At the PBEsol level, a sheet of CdI2 shows a lattice parameter a of 4.217 Å, an avg. NN distance rNN of 2.972 Å and a thickness between the outermost atoms of 3.408 Å.
According to PBE+D3(BJ), Al1 B1 N2 (P-3m1) (under an applied pressure of 2 GPa) has a lattice parameter a of 2.860 Å, a unit-cell parameter c of 12.94 Å, a D_calc of 2.384 g/cm3, an avg. NN distance rNN of 1.651 Å, a min. Al–1NN distance of 1.651 Å and a maximum first-shell Al–neighbour separation r_max of 1.651 Å.
According to PBE+U, Fe2 Ga3 Li1 O8 (Pmna) has a lattice parameter a of 5.954 Å, a b lattice parameter of 5.898 Å and a unit-cell parameter c of 8.361 Å.
According to PBE, LaYGa2O6 (R32) (at 15 GPa) has a lattice parameter a of 5.421 Å, a unit-cell parameter c of 12.88 Å, a D_calc of 7.038 g/cm3 and an avg. NN distance rNN of 2.011 Å.